We ran PBE on Co₃Ti₃Ge₂Si in P6̄ and found that its formation energy per atom is -0.66 eV atom⁻¹. We ran rVV10 on TaWS₃Se in P3m1 and found that its formation energy per atom is -0.90 eV atom⁻¹. When Mo₂RuSi₆ in P3̄m1 is calculated with MACE-MPA-0 (machine-learned potential), the formation energy per atom is -0.13 eV atom⁻¹. We ran PBE on AgAu₃MnBe₃ in R3 (remark: doubtful: it includes the strain energy of another functional's geometry) and found that its formation energy per atom is 0.02 eV atom⁻¹. We ran SevenNet-l3i5 (machine-learned potential) on AlRuSc₂O₆ in P4/mmm and found that its formation energy per atom is -2.07 eV atom⁻¹. We ran PBE+D3 on BiSbSe₂Br₂ in P2₁/m and found that its formation energy per atom is -0.60 eV atom⁻¹. When stannite-type HgCu₂SiTe₄ is calculated with PET-MAD-S 1.6 (machine-learned potential), the formation energy per atom is -0.16 eV atom⁻¹. When monoclinic Nb₆C₅ is calculated with SevenNet-0 (machine-learned potential), the formation energy per atom is -0.57 eV atom⁻¹.